Task: estimate the PBE0-D3(BJ)//ωB97X-D3(BJ) result for the gas-phase dissociative electron attachment e⁻ + MgMe(NH2) → MgMe⁻ + NH2 (remark: not checked against measurements).
Answer: thermochemical threshold energy at 0 K 2.58 eV

Task: estimate the r²SCAN-D4//ωB97X-D3(BJ) result for the gas-phase dissociative electron attachment e⁻ + AlCl(SMe) → Al(SMe) + Cl⁻ (remark: not checked against measurements).
Answer: thermochemical threshold energy at 0 K 0.09 eV

Q: What does PBE0-D3(BJ)//ωB97X-D3(BJ) give for the gas-phase dissociative ionization e⁻ + SnMe3(SMe) → SnMe2(SMe)⁺ + CH3 + 2 e⁻ (remark: not checked against measurements)?
A: The thermochemical threshold energy at 0 K is 9.08 eV.

Q: What does CCSD(T)//ωB97X-D3(BJ) give for gas-phase dissociative attachment (e + GaF(OH)2 → OH⁻ + GaF(OH)) (remark: not checked against measurements)?
A: The thermochemical threshold energy at 0 K is 2.63 eV.

Q: What does PBE0-D3(BJ)//ωB97X-D3(BJ) give for the gas-phase ion-pair formation e⁻ + AlMe(NMe2) → Al(NMe2)⁺ + CH3⁻ + e⁻ (remark: not checked against measurements)?
A: The thermochemical threshold energy at 0 K is 9.52 eV.

Task: estimate the CCSD(T)//ωB97X-D3(BJ) result for the gas-phase dissociative electron attachment e⁻ + SeH(OiPr) → Se(OiPr)⁻ + H (remark: not checked against measurements).
Answer: thermochemical threshold energy at 0 K 1.09 eV

Q: What does ωB97M-V//ωB97X-D3(BJ) give for the gas-phase dissociative ionization e⁻ + nacnac → CH3NCCHC(CH3)NCH3 + CH3⁺ + 2 e⁻ (parent molecule: the neutral radical of the N,N'-dimethyl-2,4-pentanediiminato ligand) (remark: not checked against measurements)?
A: The thermochemical threshold energy at 0 K is 11.45 eV.

Task: estimate the CCSD(T)//ωB97X-D3(BJ) result for the gas-phase dissociative ionization e⁻ + GeH2(OMe2) → GeH2 + Me2O⁺ + 2 e⁻ (remark: not checked against measurements).
Answer: thermochemical threshold energy at 0 K 10.62 eV